DFT results

A film, in (100) orientation, of Ni2GeSi (t ≈ 9 Å, outermost Ge atoms replaced with Pd) was studied in PBE, where its theoretical band gap equals 0.0 eV.